Calculated properties

Calculations on the NbSiC2(100) surface [Pmn2_1] (6.3 Å film) with hybrid DFT (HSE06) (remark: doubtful: it includes the strain energy of another functional's geometry) yield a surface energy σ of 1.94 J m⁻².
With DFT (PBEsol), we obtain for the Mg3PdIn(100) surface [C2/m] (10.2 Å film) a surface energy σ of 0.76 J m⁻².
With DFT (LDA), we obtain for the (010) surface of Ga2Al3AsSb4 [Cm] (6.4 Å film) (remark: doubtful: it includes the strain energy of another functional's geometry) a surface energy σ of 0.73 J m⁻².
Calculations on the Mg2PdGa3(10-10) surface [P6_3/mmc] (9.0 Å film) with GAM (remark: doubtful: it includes the strain energy of another functional's geometry) yield a surface energy σ of 0.66 J m⁻².
With HISS, we obtain for the Y3InS(100) surface [Cmcm] (3.9 Å film) (remark: doubtful: it includes the strain energy of another functional's geometry) a surface energy σ of 1.19 J m⁻².
With MEAM (force field), we obtain for the CoCu2(001) surface [I4/mmm] (22.0 Å film) a surface energy σ of 1.39 J m⁻².
With hybrid DFT (HSE06), we obtain for the NaTlO2(101) surface [I4_1/amd] (8.5 Å film) (remark: doubtful: it includes the strain energy of another functional's geometry) a surface energy σ of 0.49 J m⁻².
Calculations on the (11-20) surface of WSiC2 [R3m] (9.3 Å film) with DFT (PBEsol) yield a surface energy σ of 2.19 J m⁻².
With DFT (PBEsol), we obtain for the BaNiSi(100) surface [P4/nmm] (12.0 Å film) a surface energy σ of 0.84 J m⁻².
With MS1, we obtain for the RuRh2Ga3(101) surface [P4/mmm] (8.5 Å film) (remark: doubtful: it includes the strain energy of another functional's geometry) a surface energy σ of 2.25 J m⁻².
With SCAN, we obtain for the (100) surface of orthorhombic BeSiN2 [Pna21] (12.4 Å film) (remark: doubtful: it includes the strain energy of another functional's geometry) a surface energy σ of 2.65 J m⁻².
With DFT (PBEsol), we obtain for the (010) surface of Sc3AsTe [P21/m] (5.9 Å film) a surface energy σ of 1.27 J m⁻².
With HSE12s, we obtain for the (010) surface of Cr3C [Pnma] (16.5 Å film) (remark: doubtful: it includes the strain energy of another functional's geometry) a surface energy σ of 3.69 J m⁻².
Calculations on the ordered Cd0.2Zn0.8O(100) surface [I-4] (7.3 Å film) with MACE-MPA-0 (machine-learned potential) yield a surface energy σ of 1.27 J m⁻².
With SevenNet-0 (machine-learned potential), we obtain for the V2FePt6(10-10) surface [P-62m] (6.4 Å film) (remark: not the ground state) a surface energy σ of 1.74 J m⁻².
Calculations on the BaCaZnIn(110) surface [F-43m] (5.5 Å film) with hybrid DFT (HSE06) (remark: doubtful: it includes the strain energy of another functional's geometry) yield a surface energy σ of 0.43 J m⁻².
With DFT (LDA), we obtain for the (110) surface of CoPS [Pmn21] (13.3 Å film) (remark: doubtful: it includes the strain energy of another functional's geometry) a surface energy σ of 1.27 J m⁻².
With hybrid DFT (HSE06), we obtain for the (100) surface of Ti4N3 [I4/mmm] (10.4 Å film) (remark: doubtful: it includes the strain energy of another functional's geometry) a surface energy σ of 1.62 J m⁻².
Calculations on the YNiP2(100) surface [I-4m2] (3.8 Å film) with r²SCAN+rVV10 yield a surface energy σ of 1.49 J m⁻².
Calculations on the MoRu3Al2(110) surface [P4/mmm] (4.2 Å film) with DFT (LDA) (remark: doubtful: it includes the strain energy of another functional's geometry) yield a surface energy σ of 2.89 J m⁻².
With DFT (r2SCAN), we obtain for the Ag2AsSe3(010) surface [Imm2] (12.0 Å film) a surface energy σ of 0.23 J m⁻².
Calculations on the K2IrBr6(111) surface [Fm-3m] (11.7 Å film) with DFT (LDA) (remark: doubtful: it includes the strain energy of another functional's geometry) yield a surface energy σ of 0.16 J m⁻².
Experimentally, ZnSe (F-43m) has a surface energy of 0.6 J/m² ((110) face, fracture energy, fracture experiments). With hybrid DFT (HSE06), we obtain for the (010) surface of ZnSe [Pmmn] (18.4 Å film) a surface energy σ of 0.19 J m⁻².
With hybrid DFT (HSE06), we obtain for the Ru3Ir(100) surface [Pmmn] (6.4 Å film) (remark: doubtful: it includes the strain energy of another functional's geometry) a surface energy σ of 2.92 J m⁻².
With HISS, we obtain for the GaAl2As3(100) surface [Pmn2_1] (10.0 Å film) (remark: doubtful: it includes the strain energy of another functional's geometry) a surface energy σ of 0.86 J m⁻².
Calculations on the Ca2Ni(010) surface [Pnma] (7.9 Å film) with hybrid DFT (HSE06) (remark: doubtful: it includes the strain energy of another functional's geometry) yield a surface energy σ of 0.70 J m⁻².
Calculations on the MgIn3Sn2(010) surface [Cmmm] (21.4 Å film) with hybrid DFT (HSE06) (remark: doubtful: it includes the strain energy of another functional's geometry) yield a surface energy σ of 0.33 J m⁻².
With DFT (PBEsol), we obtain for the (11-20) surface of Ru6Pt [R-3m] (5.4 Å film) a surface energy σ of 3.10 J m⁻².
Calculations on the RuPt(11-20) surface [R-3m] (6.8 Å film) with DFT (LDA) (remark: doubtful: it includes the strain energy of another functional's geometry) yield a surface energy σ of 2.92 J m⁻².
With HSE12s, we obtain for the FePt2(001) surface [I4/mmm] (22.6 Å film) (remark: doubtful: it includes the strain energy of another functional's geometry) a surface energy σ of 1.34 J m⁻².
Calculations on the Cu2HfS3(010) surface [P2_1/m] (3.6 Å film) with DFT (r2SCAN) yield a surface energy σ of 0.38 J m⁻².
With hybrid DFT (HSE06), we obtain for the (110) surface of TiFeCuAl [F-43m] (16.6 Å film) (remark: doubtful: it includes the strain energy of another functional's geometry) a surface energy σ of 2.08 J m⁻².